Simulation summary

WC predicts that the (11$\bar{2}$0) hexagonal LiBa$_2$AgP$_2$ surface (P$\bar{6}$m2, No. 187) (4.4 Å film) has an ionization potential of 2.61 eV.
PET-MAD-S 1.6+D3(BJ) (machine-learned potential) gives trigonal Ba$_3$Se$_2$Po (P$\bar{3}$m1, No. 164) a lowest optical phonon at the zone centre (negative if imaginary) of 54.68 cm⁻¹.
r2SCAN+D3(BJ) gives an isolated sheet of hexagonal TeAsCl (P6$_3$mc, No. 186) (5 layers) a mean distance to the nearest neighbour of 2.753 Å, a height between the outermost atoms of 28.14 Å and a mean spacing of the layers of 6.244 Å.
HISS+SOC gives the (110) orthorhombic SnHg$_3$Se$_4$ surface (Pmn2$_1$, No. 31) (11.4 Å film) an electron affinity of 3.54 eV.
DFT-HSE06 gives a neutral antimony-on-gallium antisite defect (site 2 of 4) in monoclinic Ga$_4$AlAsSb$_4$ (Cm, No. 8) (30-atom cell, from the pure elements) (remark: doubtful: it includes the strain energy of another functional's geometry) a formation energy of 2.31 eV.
r2SCAN+rVV10+SOC predicts that the (110) orthorhombic CaPtAs surface (Pmc2$_1$, No. 26) (11.7 Å film) (remark: doubtful: it includes the strain energy of another functional's geometry) has a surface energy of 1.38 J/m2.
evGW@r2SCAN gives orthorhombic Ba$_5$SrTa$_2$N$_6$ (Amm2, No. 38) a theoretical band gap of 1.39 eV.
DFT (LDA) predicts that monoclinic Bi$_6$S$_{11}$I (Cm, No. 8) (far pair) has a theoretical widest gap near the Fermi level of 0.743 eV and a theoretical gap between filled and empty levels of 0.743 eV.
DFT-r2SCAN predicts that substitutional hafnium on the scandium site in orthorhombic ScCuZrSe$_4$ (Imma, No. 74) (1 in 4) has a lattice constant a of 7.688 Å, a lattice constant b of 7.741 Å, a lattice constant c of 10.91 Å, a mean distance from the doped site to its 6 nearest neighbours of 2.677 Å and a change in volume per atom of -0.372 %.
rev-vdW-DF2 predicts that monoclinic MnPtS$_4$ (P2/m, No. 10) (remark: doubtful: it relaxed to a cell whose proportions differ from the given one's by over 8%) has a shear modulus (Hill average) of 29.61 GPa, a Young's modulus (Hill average) of 73.04 GPa, a highest zone-centre vibration of the computed cell of 331.2 cm⁻¹, a largest spin moment on one atom of 2.773 μB and a Poisson's ratio (Hill average) of 0.234.
DFT-HSE06 gives the (110) cubic Ta$_2$WMn surface (Fm$\bar{3}$m, No. 225) (8.8 Å film) a density of states within about 0.2 eV of the Fermi level of 0.578 states/eV per atom, a spin polarisation near the Fermi level of -24.34 % and a largest spin moment on one atom of 3.838 μB.
SCAN0 predicts that ZnGa2Po3Te (Cm) (remark: doubtful: it includes the strain energy of another functional's geometry) has an energy of mixing from ZnGa2Po4 and ZnGa2Te4 in the Fmm2 structure of 1.387 meV/atom.
PBEsol+SOC predicts that the (001) surface of NpS (Fm-3m) (10.8 Å film) has a density of states within about 0.2 eV of the Fermi level of 3.172 states/eV per atom, a largest spin moment on one atom of 3.332 μB and a largest orbital moment on one atom, in size of 2.862 μB.
DFT-HSE06 gives a film, in (101) orientation, of BaSr$_2$In$_3$ (about 8 Å thick ({310} on the underlying cubic axes), with Ga for the outermost In) a work function of 2.87 eV.
DFT-PBEsol predicts that double perovskite Cs$_2$NaTbCl$_6$ has a lattice constant a of 10.68 Å. Experimentally, Cs2NaTbCl6 (Fm-3m) has a = 10.767 Å (elpasolite (cubic K2NaAlF6 type), powder X-ray diffraction).
TASK predicts that trigonal Mg$_2$Ga$_2$S$_5$ (P$\bar{3}$m1, No. 164) has a theoretical smallest direct gap of 2.723 eV.
DFT-PBEsol gives the (010) surface of SrCuTaS4 (P21/m) (8.3 Å film) a theoretical smallest direct gap of 2.271 eV.
SG4 gives a neutral palladium monovacancy in cubic MgPt$_6$Pd (Fm$\bar{3}$m, No. 225) (32-atom cell) a density of states within about 0.4 eV of the Fermi level of 1.009 states/eV per atom.
DFT-r2SCAN predicts that the (001) tetragonal YScInN$_3$ surface (P4/nmm, No. 129) (13.9 Å film) has an ionization potential of 3.19 eV.
HISS gives a neutral cobalt monovacancy (next to 6 Co, 4 Ga and 4 Ge) in orthorhombic Co$_3$Ga$_2$Ge (Cmmm, No. 65) (24-atom cell) a density of states within about 0.4 eV of the Fermi level of 0.220 states/eV per atom, a spin polarisation near the Fermi level of -9.80 %, a net spin moment of the cell of 11.36 μB and a largest spin moment on one atom of 1.621 μB.
sX-LDA gives a film, in (001) orientation, of InSn$_2$ (about 7 Å thick, with Si for the outermost Sn) (remark: doubtful) a density of states within about 0.2 eV of the Fermi level of 0.428 states/eV per atom.
mBEEF gives the (110) tetragonal Cr$_3$Si$_4$ surface (I4/mmm, No. 139) (6.4 Å film) a work function of 4.53 eV.
HSE12s+SOC predicts that the (11-20) surface of InAl4N2P3 (R3m) (7.3 Å film) has an electron affinity of 3.89 eV.
r2SCAN+rVV10 gives CoPt5 (Cmmm) a magnetic moment of 0.61 μB/atom.
AM05 gives tetragonal TiAuAl (I4mm, No. 107) (remark: doubtful: it includes the strain energy of another functional's geometry) a formation energy of -0.46 eV/atom.
DFT-r2SCAN predicts that the (110) orthorhombic Cs$_2$Ni$_3$S$_4$ surface (Fmmm, No. 69) (7.6 Å film) has a theoretical band gap of 0.00 eV.
HSE12s gives orthorhombic Ba$_2$Au$_3$Ga$_4$Ge (C222, No. 21) a density of states within about 0.4 eV of the Fermi level of 0.439 states/eV per atom.
DFT-PBEsol predicts that substitutional niobium on the tantalum site in tetragonal TaSiC$_2$ (P$\bar{4}$m2, No. 115) (1 in 8) has a density of states within about 0.4 eV of the Fermi level of 0.282 states/eV per atom.
SCAN+rVV10 predicts that Pd5Au2Cu (Pbam) has a density of states within about 0.4 eV of the Fermi level of 1.042 states/eV per atom.
DFT-PBEsol gives a (001) film of Cr3Co (about 8 Å thick ({110} on the underlying cubic axes)) (remark: doubtful) a work function of 4.99 eV.
DFT-PBEsol gives neutral hydrogen in an interstitial position in orthorhombic YbCuPbSe$_3$ (Cmcm, No. 63) (36-atom cell, from the pure elements) a formation energy of 0.33 eV.
DFT-HSE06 gives the (11-20) surface of CoPt2Cu (R3m) (8.0 Å film) a work function of 4.68 eV.